We ran r²SCAN on LiMnGe (F-43m) and found that its bulk modulus K is 55 GPa.
When Ca2AlVO5 (Ima2) is calculated with HSE06, the calculated minimum direct band gap is 2.82 eV.